Calculated properties

According to DFT (PBEsol), Sr2In3 (#12) has a cell parameter a of 10.99 Å, a b-axis length of 11.03 Å and a unit-cell edge length c of 5.172 Å.
At the r2SCAN meta-GGA level, Zn replacing Sn in Pt7Sn (#225) (substituted fraction x = 1/4) shows a cell parameter a of 7.934 Å, an average distance from the dopant site to its 12 nearest neighbors of 2.762 Å and a relative variation of the volume per atom of -1.230 %.
According to r2SCAN meta-GGA, In4AlP3Sb2 (100) (#119) (8.6-Å-thick slab) has an ionization potential of 4.92 eV.
At the r2SCAN meta-GGA level, AgAl3 (100) (#129) (8.6-Å-thick slab) shows a N(E) within ~0.2 eV of EF of 0.362 states/eV per atom.
According to r2SCAN meta-GGA, a neutral Ni vacancy (next to 8 Mg and 6 Ni) in Mg3ScNi4 (P4/mmm) (32-atom cell, from the pure elements) has an energy of formation of 0.49 eV.
At the r2SCAN meta-GGA level, Sn replacing As (site 2 of 2) in In7P3As4 (#146) (substituted fraction x = 1/8) shows a calculated widest band gap in the vicinity of the Fermi level of 0.215 eV and a calculated energy gap between occupied and unoccupied states of 0.000 eV.
At the DFT (PBEsol) level, La replacing Pu in PuCl3 (#176) (substituted fraction x = 1/6) (remark: doubtful) shows a N(E) within ~0.4 eV of EF of 1.456 states/eV per atom and a spin polarization near the Fermi level of 100 %.
At the rev-vdW-DF2 level, Pt5S3Se5Te2 (#156) (remark: doubtful: it includes the strain energy of another functional's geometry) shows a ΔEf of -0.36 eV/atom.
At the M05-2X level, Li2TiF6 (#162) shows a calculated widest band gap in the vicinity of the Fermi level of 11.00 eV and a calculated energy gap between occupied and unoccupied states of 11.00 eV.
At the DFT (PBEsol) level, a thin film exposing the (001) face of Cu2Al (~8 Å slab cut parallel to {0001} of the hexagonal parent structure, with Ti occupying the outermost Al sites) shows a mean distance to the closest neighbouring atom of 2.507 Å, a vertical distance between the top and bottom atoms of 6.640 Å and a minimum distance d_min from a substitution site to any atom in the rest of the slab of 2.564 Å.
At the r2SCAN meta-GGA level, LaCoSb2 (100) (#129) (10.9-Å-thick slab) shows a magnetization M of 0.36 μB per atom.
According to PET-MAD-S 1.6 (machine-learned potential), Ca2PdPtAu2Al4 (#38) has a polycrystalline shear modulus in the Voigt-Reuss-Hill approximation of 29.17 GPa, a VRH Young's modulus of 78.90 GPa, a frequency of the highest optical mode at Γ in the computed cell of 345.5 cm-1, a formation energy referenced to the I4mm phases of CaPtAuAl2 and CaPdAuAl2 of 0.539 meV/atom, a Voigt-Reuss-Hill Poisson ratio ν_VRH of 0.352 and an isotropic aggregate VP of 4.138 km/s.
At the DFT (PBEsol) level, In5NP2As2 (010) (#8) (6.1-Å-thick slab) shows an ionization potential of 5.18 eV.
According to HSEsol, the (110) surface of Ta4Ru3Al (P4/mmm) (10.6 Å film) has a work function Φ of 4.62 eV.
At the r2SCAN meta-GGA level, Au4InSn2 (010) (#55) (15.6-Å-thick slab) shows a work function Φ of 4.41 eV.
At the DFT (PBEsol) level, V3PtRh4 (#38) shows a ΔEf of -0.41 eV/atom.
At the DFT-LDA level, the (110) surface of GaTaO4 (Pnc2) (8.5 Å film) (remark: doubtful: it includes the strain energy of another functional's geometry) shows an E_surf of 1.79 J m-2.
At the HSE06 hybrid DFT level, Ti2Ru3Ni2Al3 (P4mm) (remark: doubtful: it includes the strain energy of another functional's geometry) shows a ΔEf of -0.86 eV/atom.
At the rev-vdW-DF2 level, W2S3Te (#12) shows an orientationally averaged effective hole mass (harmonic average) of 0.859 m_0.
According to r2SCAN meta-GGA, Bi3GaO6 (P21/c) has a polycrystalline shear modulus in the Voigt-Reuss-Hill approximation of 52.78 GPa, a VRH Young's modulus of 140.6 GPa, a Voigt-Reuss-Hill Poisson ratio ν_VRH of 0.332, an isotropic aggregate VP of 4.707 km/s and a transverse wave speed cT in a polycrystalline solid of 2.358 km/s.
According to r2SCAN meta-GGA, TiOsRuSi (#216) has a ΔEf of -0.85 eV/atom.
At the HSE06 hybrid DFT level, HfO2 (100) (#31) (8.5-Å-thick slab) shows a mean distance to the closest neighbouring atom of 2.032 Å, a z_max − z_min of the slab's atomic positions of 6.887 Å and a min. internuclear distance of 1.984 Å.
At the DFT (PBEsol) level, Sb substituting for Se (site 3 of 3) in Sr4SSe3 (P2/c) (1 in 12) (remark: doubtful: the moment doesn't fit the electron count, so bands are partly filled on this k-mesh) shows a total spin magnetic moment of the cell of 0.711 μB and a maximum local spin moment of 0.323 μB.
According to r2SCAN meta-GGA, LaYAg2 (#225) has a volume per atom of 25.9 A^3/atom.
At the PBEsol+DMFT level, VAu15Cu16 (#139) shows a maximum long-time d-shell magnetic moment in the paramagnetic phase of 3.076 μB and a largest equal-time local magnetic moment of any d shell of 3.324 μB.
At the GAM level, Ta3Nb5N12 (#6) (remark: doubtful: it includes the strain energy of another functional's geometry) shows a formation energy referenced to the Pnma phases of Ta2N3 and Nb2N3 of -6.677 meV/atom.
According to PET-OMat-S (machine-learned potential), neutral B in an interstitial position in HfTi2AlN (#63) (supercell size: 30 atoms, reference: pure elements) has an energy of formation of 0.68 eV.
At the HSE06 hybrid DFT level, In replacing Al (site 2 of 2) in LaIrAl2 (#160) (substituted fraction x = 1/16) shows a N(E) within ~0.4 eV of EF of 0.566 states/eV per atom.
At the BEEF-vdW level, Ca2SnGeSe4 (#10) shows a calculated widest band gap in the vicinity of the Fermi level of 1.096 eV and a calculated energy gap between occupied and unoccupied states of 1.096 eV.
According to BEEF-vdW, a neutral Pb-on-Hg antisite in PbSn2HgTe4 (P2/m) (32-atom cell, from the pure elements) (remark: doubtful: it includes the strain energy of another functional's geometry) has an energy of formation of -0.83 eV.
According to r2SCAN meta-GGA, Sr replacing Ca in CaCuPtGe2 (#119) (substituted fraction x = 1/5) has a N(E) within ~0.4 eV of EF of 0.421 states/eV per atom.
At the HSE06 hybrid DFT level, a (110) film of CoPtCuAl5 (about 8 Å thick, with Ti for the outermost Al) shows a work function Φ of 4.38 eV.